First-principles data

We ran r2SCAN ΔSCF on r2SCAN+rVV10 geometries on a surface W atom (bonded to 10 W, and to Zn of the adsorbate; level with the adsorbate-free surface's top heavy atom; one of 3 alike) beside intact adsorbed ZnEt2 on clean W(110) (coverage 0.88 per nm²) (remark: its lab check passed, but had no case like this; at best metastable, as a reacted form is lower) and found that its EB(W 4f7/2) (EF = 0, calibrated to one experimental line) is 31.16 eV, its XPS chemical shift of W 4f7/2 from the substrate component is -0.23 eV, its initial-state term of ΔEB(W 4f7/2) relative to the substrate line is -0.14 eV and its W 4f7/2 core-level shift from the substrate line (final-state part only) is -0.09 eV.